{"formula": "alpha-tellurium(IV) oxide", "xc": "r²SCAN", "remark": "signs depend on the cell's orientation", "bare electronic contribution to r41 [pm/V]": 0.00}
{"formula": "YHfSbO₆", "sg": "#163", "xc": "r²SCAN", "one-dimensional rms displacement of Y atoms at 298 K [angstrom]": 0.069, "one-dimensional rms displacement of Hf atoms at 298 K [angstrom]": 0.067, "one-dimensional rms displacement of Sb atoms at 298 K [angstrom]": 0.058, "one-dimensional rms displacement of O atoms at 298 K [angstrom]": 0.078}
{"formula": "Ca₃AsP", "sg": "#14", "case": "at 300 K", "xc": "r2SCAN+rVV10", "cubic force at classical thermal amplitudes (% of harmonic)": 17, "100 × τ_4ph⁻¹/τ_total⁻¹ for heat-carrying modes": 7, "off-diagonal contribution to lattice thermal conductivity in percent": 15}
{"formula": "MgZn3Te4", "sg": "I-42m", "case": "electrons", "xc": "HSE06 + spin-orbit coupling", "900 K Seebeck coefficient when doped to 1e+18 carriers per cubic centimeter [μV K⁻¹]": -433, "900 K Seebeck coefficient when doped to 1e+19 carriers per cubic centimeter [μV K⁻¹]": -252, "900 K Seebeck coefficient when doped to 1e+20 carriers per cubic centimeter [μV K⁻¹]": -146}
{"formula": "Ba₃Hf₂TiO₉", "sg": "#164", "case": "CB electrons", "xc": "HSE06 + spin-orbit coupling", "maximum PF/τ at room temperature [×10¹⁰ W/(m K² s)]": 21, "maximum PF/τ at 600 K [×10¹⁰ W/(m K² s)]": 54, "maximum PF/τ at 900 K [×10¹⁰ W/(m K² s)]": 76}
{"formula": "Sr₃Ga₃Ge₂SbO₁₄", "sg": "#150", "case": "at 300 K", "xc": "r²SCAN", "phonon thermal conductivity along the a axis [W/(m·K)]": 1.6, "lattice thermal conductivity along [010] [W/(m·K)]": 1.6, "phonon thermal conductivity parallel to c [W/(m·K)]": 2.4}
{"formula": "cadmium tetraphosphide", "sg": "#14", "case": "CB electrons", "xc": "HSE06 + spin-orbit coupling", "maximum S²σ/τ at room temperature for abs(S) ≥ 100 μV/K [×10¹⁰ W/(m K² s)]": 7.6}
{"formula": "NaCrSe₂", "sg": "#166", "case": "at 600 K", "xc": "r²SCAN", "median group velocity of heat-carrying phonons along the direction of lowest thermal conductivity [km s⁻¹]": 1.1, "median lifetime of heat-carrying phonons along the direction of lowest thermal conductivity [ps]": 2.9}